Task: estimate the GGA-PBEsol result for Al7Te10 (aluminum telluride) (#155) (under biaxial strain of +1% in the (10-10) plane, other dimensions fixed).
Answer: strain energy 0.929 meV atom⁻¹ and average in-plane normal stress (+ tensile, − compressive) 0.506 GPa

Q: What does GGA-PBE give for ordered Ga0.5Al0.5 (#164) (under biaxial strain of +3.6% in the (0001) plane, other dimensions fixed) (remark: doubtful)?
A: The strain energy is 18.71 meV atom⁻¹.

Q: What does GGA-PBE give for ordered Ga0.5Al0.5Sb (#115) (+1% uniaxial strain parallel to [110])?
A: The strain energy is 0.511 meV atom⁻¹ and the σ (uniaxial, tension positive) is 0.552 GPa.

Task: estimate the MACE-MPA-0 (machine-learned potential) result for MnNbSi2 (P21) (+1.6% uniaxial strain along [010], other dimensions held).
Answer: strain energy 3.186 meV atom⁻¹ and σ (uniaxial, tension positive) 4.354 GPa

Q: What does MACE-MPA-0+D3(BJ) (machine-learned potential) give for KTaO3 (Pm-3m) (+3% uniaxial strain along [110])?
A: The strain energy is 9.211 meV atom⁻¹ and the σ (uniaxial, tension positive) is 7.676 GPa.

Task: estimate the PBE+D3(BJ) result for HfSSe (P3m1) (-1.5% biaxial strain in the (0001) plane).
Answer: strain energy 5.379 meV atom⁻¹ and average in-plane normal stress (+ tensile, − compressive) -2.430 GPa

Task: estimate the GGA-PBEsol result for Au5Ga intermetallic (#155) (biaxially strained by -1% in the (11-20) plane) (remark: doubtful).
Answer: strain energy 0.782 meV atom⁻¹

Task: estimate the MACE-MPA-0 (machine-learned potential) result for EuSnN2 (europium tin nitride) (#156) (biaxially strained by +1.6% in the (0001) plane).
Answer: strain energy 0.858 meV atom⁻¹ and average in-plane normal stress (+ tensile, − compressive) 0.592 GPa

Q: What does GGA-PBEsol give for YScSi2O7 (#5) (biaxially strained by +1.6% in the (100) plane)?
A: The strain energy is 3.609 meV atom⁻¹ and the average in-plane normal stress (+ tensile, − compressive) is 3.132 GPa.

Q: What does MACE-MPA-0 (machine-learned potential) give for InS (Pnnm) (+1.5% shear strain between [100] and [001]) (remark: doubtful: it relaxed to a cell whose proportions differ from the given one's by over 8%)?
A: The strain energy is 0.211 meV atom⁻¹ and the τ_shear is 0.182 GPa.

Task: estimate the GGA-PBEsol result for delafossite CuTaN2 (R-3m) (+2.4% biaxial strain in the (0001) plane, other dimensions held).
Answer: strain energy 18.17 meV atom⁻¹ and average in-plane normal stress (+ tensile, − compressive) 10.23 GPa

Q: What does bond-order (force field) give for CdZnTe2 (P3m1) (-1% uniaxial strain along [11-20])?
A: The strain energy is 0.268 meV atom⁻¹ and the σ (uniaxial, tension positive) is -0.332 GPa.

Task: estimate the r²SCAN result for W2NbCrN4 (tungsten niobium chromium nitride) (#156) (biaxially strained by +2% in the (0001) plane) (remark: doubtful).
Answer: strain energy 17.48 meV atom⁻¹

Task: estimate the PET-MAD-S 1.6+D3(BJ) (machine-learned potential) result for ordered ZrBr1.5Cl2.5 (#1) (biaxially strained by -2% in the (001) plane).
Answer: strain energy 2.377 meV atom⁻¹ and average in-plane normal stress (+ tensile, − compressive) -0.670 GPa

Task: estimate the MACE-MPA-0+D3(BJ) (machine-learned potential) result for YLuAl2O6 (yttrium lutetium aluminum oxide) (#164) (+1.2% uniaxial strain parallel to [0001]).
Answer: strain energy 0.858 meV atom⁻¹ and σ (uniaxial, tension positive) 2.009 GPa

Q: What does GGA-PBE give for GaAlO3 (gallium aluminum oxide) (#148) (-3% uniaxial strain parallel to [11-20])?
A: The strain energy is 8.419 meV atom⁻¹ and the σ (uniaxial, tension positive) is -9.462 GPa.